Simulation summary

crystal & system & method & remark & result \\
\hline
bare α-Al2O3(0001) & surface Al atom (bonded to 3 O, and to Cl of the adsorbate; 0.4 Å above the adsorbate-free surface's top heavy atom) beside intact adsorbed AlMe2Cl, coverage 0.73 per nm² & HSE06 ΔSCF on r²SCAN+rVV10 geometries & its lab check passed, but had no case like this; its calibration, in a metal, may not carry over & core-level Al 2p3/2 binding energy (from the vacuum level of the adsorbate-free surface, calibrated to one measured line) 79.01 eV \\
α-cristobalite SiO$_2$ (101) with silanol number α$_{OH}$ = 4.9 nm⁻² (single silanols) & Al atom (in AlCl; bonded to Cl, and to 2 O and Si of the surface) of reacted AlCl (turned into AlClHO (with OH from the slab, on O and Si)), surface concentration Γ = 0.61 nm⁻² & r²SCAN ΔSCF on r²SCAN+rVV10 geometries & its lab check passed, but had no case like this; its calibration, in a metal, may not carry over; other products may be lower & core-level Al 2p3/2 binding energy (from the vacuum level of the adsorbate-free surface, calibrated to one measured line) 80.15 eV \\
AlN (10$\bar{1}$0) face with all top aluminum sites singly occupied by NH$_2$ and all top nitrogen sites singly occupied by hydrogen & Al atom (in C3H9AlNO; bonded to O and N, and to 2 N of the surface) of the adsorbed product of the step N-AlMe(OiPr)* + NH3 → N-Al(NH2)(OiPr)* + CH4 (earlier: AlMe2(OiPr) monomer binds at N-H and loses Me as CH4), surface concentration Γ = 1.08 nm⁻² & HSE06 ΔSCF on r²SCAN+rVV10 geometries & its lab check passed, but had no case like this; its calibration, in a metal, may not carry over; the product may have lower forms & core-level Al 2p3/2 binding energy (from the vacuum level of the adsorbate-free surface, calibrated to one measured line) 77.66 eV \\
bare Al(111) & surface Al atom (bonded to 9 Al, and to Cl of the adsorbate; 0.1 Å above the adsorbate-free surface's top heavy atom) beside reacted SiCl4 (split into Cl3Si (on Al) and Cl (on Al)), coverage 0.91 per nm² & r²SCAN ΔSCF on r²SCAN+rVV10 geometries & its lab check passed, but had no case like this; other products may be lower & core-level Al 2p3/2 binding energy (from the Fermi level, calibrated to one measured line) 72.96 eV; core-level Al 2p3/2 binding-energy shift (relative to the substrate's own line) 0.31 eV; initial-state part of the Al 2p3/2 shift (relative to the substrate's own line) 0.38 eV; final-state (screening) part of the Al 2p3/2 shift (relative to the substrate's own line) -0.07 eV \\